Relaxed structures from a DFT study of a free-standing 2.94 nm thick (110) film of MoSi2 (I4/mmm); 13 atomic layers, with 5.6 N atoms/nm² adsorbed in an ordered layer on the top face

They can include metastable forms, forms that only their symmetry keeps from distorting, and reference structures, such as a clean host or a free molecule. Many lattices were held, and may come from another functional.

A film (13 Mo, 1 N and 26 Si atoms), relaxed in PBEsol:
40
Lattice="4.5187 0 0 2.2478 3.9199 0 0 0 42.2" pbc="T T F"
Si 2.286 1.327 7.548
Mo 4.517 0.004 7.642
Si 4.48 2.599 7.551
Si 1.111 0.649 9.781
Mo 3.382 1.965 9.833
Si 5.654 3.281 9.782
Mo 4.517 0.006 12.071
Si 2.261 1.317 12.054
Si 4.501 2.614 12.054
Si 1.113 0.655 14.311
Mo 3.379 1.967 14.323
Si 5.647 3.281 14.31
Mo 4.514 0.01 16.575
Si 2.263 1.323 16.569
Si 4.494 2.616 16.569
Si 1.11 0.658 18.827
Mo 3.378 1.971 18.831
Si 5.645 3.285 18.828
Mo 4.512 0.012 21.087
Si 2.263 1.326 21.087
Si 4.492 2.618 21.087
Si 1.108 0.658 23.347
Mo 3.377 1.971 23.344
Si 5.646 3.287 23.346
Mo 4.513 0.012 25.602
Si 2.264 1.327 25.607
Si 4.491 2.617 25.607
Si 1.108 0.657 27.867
Mo 3.378 1.972 27.861
Si 5.648 3.287 27.868
Mo 4.514 0.012 30.117
Si 2.259 1.324 30.123
Si 4.497 2.62 30.123
Si 1.129 0.67 32.397
Mo 3.379 1.973 32.362
Si 5.628 3.276 32.396
Si 2.291 1.341 34.636
Si 4.468 2.603 34.635
Mo 4.515 0.012 34.98
N 4.515 0.014 36.654

A film (13 Mo, 1 N and 26 Si atoms), relaxed in PBEsol:
40
Lattice="4.5187 0 0 2.2478 3.9199 0 0 0 42.2" pbc="T T F"
Si 2.283 1.332 7.573
Si 4.478 2.603 7.573
Mo 4.516 0.008 7.666
Si 1.109 0.652 9.805
Si 5.652 3.284 9.805
Mo 3.38 1.968 9.856
Mo 4.515 0.009 12.094
Si 2.26 1.32 12.077
Si 4.5 2.618 12.077
Si 1.112 0.657 14.334
Mo 3.379 1.971 14.345
Si 5.646 3.284 14.333
Mo 4.512 0.013 16.596
Si 2.261 1.326 16.591
Si 4.493 2.619 16.592
Si 1.105 0.661 18.85
Mo 3.373 1.975 18.85
Si 5.641 3.289 18.849
Mo 4.501 0.018 21.104
Si 2.251 1.332 21.107
Si 4.481 2.624 21.108
Si 1.087 0.668 23.367
Mo 3.355 1.983 23.358
Si 5.623 3.296 23.366
Mo 4.477 0.027 25.613
Si 2.227 1.342 25.624
Si 4.456 2.633 25.625
Si 1.061 0.679 27.883
Mo 3.329 1.993 27.866
Si 5.596 3.306 27.882
Mo 4.457 0.037 30.119
Si 2.204 1.351 30.141
Si 4.437 2.645 30.142
Si 1.047 0.715 32.399
Mo 3.306 2.02 32.366
Si 5.563 3.329 32.4
Mo 2.241 3.858 34.544
Si 2.274 1.231 34.718
Si 4.485 2.52 34.723
N 3.034 2.455 35.819

A film (13 Mo, 1 N and 26 Si atoms), relaxed in PBEsol:
40
Lattice="4.5187 0 0 2.2478 3.9199 0 0 0 42.2" pbc="T T F"
Si 2.279 1.326 7.568
Si 4.474 2.598 7.568
Mo 4.512 0.002 7.663
Si 1.105 0.647 9.801
Si 5.648 3.278 9.801
Mo 3.377 1.962 9.853
Mo 4.512 0.002 12.092
Si 2.257 1.313 12.074
Si 4.496 2.611 12.074
Si 1.11 0.649 14.332
Mo 3.377 1.962 14.343
Si 5.644 3.275 14.332
Mo 4.512 0.002 16.596
Si 2.261 1.315 16.591
Si 4.492 2.609 16.591
Si 1.109 0.649 18.849
Si 5.645 3.276 18.849
Mo 3.377 1.962 18.852
Mo 4.512 0.002 21.11
Si 2.262 1.316 21.107
Si 4.491 2.608 21.107
Si 1.108 0.648 23.364
Mo 3.377 1.962 23.368
Si 5.645 3.276 23.364
Mo 4.512 0.002 25.625
Si 2.262 1.316 25.621
Si 4.492 2.608 25.621
Si 1.109 0.648 27.878
Mo 3.377 1.962 27.883
Si 5.645 3.276 27.878
Mo 4.512 0.002 30.142
Si 2.26 1.314 30.132
Si 4.493 2.61 30.132
Si 1.113 0.65 32.4
Mo 3.377 1.962 32.396
Si 5.64 3.274 32.4
Mo 4.512 0.002 34.556
Si 2.361 1.216 34.637
Si 4.392 2.709 34.637
N 5.636 1.962 35.586

A film (13 Mo, 1 N and 26 Si atoms), relaxed in r2SCAN:
40
Lattice="4.5187 0 0 2.2478 3.9199 0 0 0 42.2" pbc="T T F"
Si 2.275 1.324 7.526
Si 4.478 2.6 7.526
Mo 4.512 0.002 7.608
Si 1.105 0.646 9.759
Mo 3.377 1.962 9.803
Si 5.648 3.278 9.759
Si 2.257 1.314 12.042
Si 4.496 2.611 12.042
Mo 4.512 0.002 12.051
Si 1.11 0.649 14.306
Mo 3.377 1.962 14.313
Si 5.643 3.275 14.306
Mo 4.512 0.002 16.577
Si 2.261 1.316 16.573
Si 4.492 2.608 16.573
Si 1.108 0.648 18.839
Mo 3.377 1.962 18.842
Si 5.645 3.276 18.839
Mo 4.512 0.002 21.108
Si 2.262 1.317 21.104
Si 4.491 2.608 21.104
Si 1.108 0.648 23.37
Mo 3.377 1.962 23.376
Si 5.646 3.277 23.37
Mo 4.512 0.002 25.643
Si 2.262 1.317 25.635
Si 4.491 2.608 25.635
Si 1.108 0.648 27.9
Mo 3.377 1.962 27.91
Si 5.645 3.276 27.9
Mo 4.512 0.002 30.178
Si 2.261 1.314 30.163
Si 4.492 2.61 30.163
Si 1.113 0.649 32.441
Mo 3.377 1.962 32.443
Si 5.641 3.276 32.441
Mo 4.512 0.002 34.607
Si 2.36 1.212 34.687
Si 4.394 2.713 34.687
N 5.636 1.962 35.619

A film (13 Mo, 1 N and 26 Si atoms), relaxed in r2SCAN:
40
Lattice="4.5187 0 0 2.2478 3.9199 0 0 0 42.2" pbc="T T F"
Si 2.281 1.334 7.518
Si 4.482 2.61 7.518
Mo 4.517 0.012 7.596
Si 1.11 0.656 9.749
Si 5.653 3.289 9.749
Mo 3.381 1.973 9.792
Mo 4.517 0.013 12.04
Si 2.262 1.325 12.034
Si 4.5 2.621 12.034
Si 1.114 0.66 14.299
Mo 3.381 1.974 14.302
Si 5.648 3.287 14.299
Mo 4.516 0.015 16.566
Si 2.265 1.328 16.567
Si 4.496 2.621 16.567
Si 1.111 0.662 18.833
Mo 3.38 1.976 18.83
Si 5.648 3.29 18.833
Mo 4.514 0.018 21.095
Si 2.264 1.332 21.101
Si 4.493 2.623 21.101
Si 1.109 0.665 23.368
Mo 3.377 1.98 23.359
Si 5.646 3.294 23.368
Mo 4.511 0.022 25.624
Si 2.261 1.336 25.635
Si 4.491 2.628 25.635
Si 1.108 0.671 27.903
Mo 3.375 1.984 27.889
Si 5.641 3.298 27.903
Mo 4.509 0.027 30.151
Si 2.254 1.338 30.17
Si 4.493 2.635 30.17
Si 1.101 0.674 32.442
Mo 3.372 1.989 32.408
Si 5.642 3.305 32.442
Mo 4.509 0.026 34.602
Si 2.248 1.335 34.709
Si 4.498 2.639 34.709
N 3.362 2.006 35.9
